Ni₅Pt₂Fe in No. 65, neutral O interstitial defect, 32-atom cell, μi = μi(pure element) / r2SCAN meta-GGA / E_form: -0.64 eV
Sc6PTe3Se2 in C2/m, neutral Te vacancy (site 1 of 2), 36-atom cell, from the pure elements / MACE-MPA-0 (machine-learned potential) / E_form: 3.23 eV